First-principles data

Within PBEsol (partly with r2SCAN force constants) + T-matrix and Boltzmann transport, chromium incorporated on the gallium sublattice (Cr_{Ga}) in zinc-blende GaAs (neutral defect with 3 unpaired electrons, concentration 1 × 10²⁰ cm⁻³, T = 300 K, RTA) (remark: the same calculation in r2SCAN missed its lab check; leaves out scattering by the defect's spin or reorientation; rough, as its electronic state depends on the k-points) is found to have a vibrational frequency below which modes carry 50% of the phonon heat flux of 2.3 THz and a phonon mean-free-path threshold below which 50% of heat conduction occurs of 57 nm.